Simulation summary

Formula, Symmetry, Method, Modulus of elasticity in shear [GPa], Young's modulus E [GPa], measured
MgBe2Te3, Cmc21, r2SCAN+rVV10, 27, 69, -
Ta5B2C4, P63/mmc, r2SCAN, 215, 532, -
W5Si3, P4/nmm, r2SCAN, 180, 442, -
CdV2O4(OH)2, Pnma, r2SCAN+U, 42, 108, -
Y3Bi5O12, I213, r2SCAN+U, 36, 92, -
C14 YRu2, -, r2SCAN, 41, 115, -
PtHfO4, Cmmm, r2SCAN, 93, 248, -
Na2WO4, P-1, r2SCAN, 18, 46, -
Y2MnRh5B2, P4/mbm, r2SCAN, 78, 204, -
Cs2AgScI6, I4/m, r2SCAN, 5, 15, -
Sr(NO3)2, Pa-3, r2SCAN+rVV10, 15, 41, "shear modulus 13.8 GPa (298 K, Hill average of single-crystal elastic constants), Young's modulus 30.9 GPa (293 K, Hill average of single-crystal elastic constants)"
Zr9SiTe15, P3m1, r2SCAN, 19, 47, -
Sr2SnSe3, C2/m, r2SCAN+rVV10, 29, 72, -
Mn2AgAl, P4/mmm, r2SCAN, 60, 148, -
Tl2WO6, P2/c, r2SCAN+rVV10, 37, 98, -
Zr8Ru7OsTe8, F-43m, r2SCAN, 68, 177, -
Ni2CuAl3, Cmmm, r2SCAN, 80, 205, -
Ba7Zr(BO3)6, R-3, r2SCAN+rVV10, 31, 81, -
Ce2AsO2, P63/mmc, r2SCAN, 57, 147, -
V4SiC3, P63/mmc, r2SCAN, 154, 384, -
Pt4Al, P4/m, PBEsol, 87, 235, -
Ti21Mo7N30, P-31m, r2SCAN, 174, 430, -
Pb2PtSe2, P1, r2SCAN, 11, 30, -
Nb, -, r2SCAN, 24, 69, "shear modulus 37.2 GPa (293 K, isotropic aggregate), Young's modulus 103 GPa (wire)"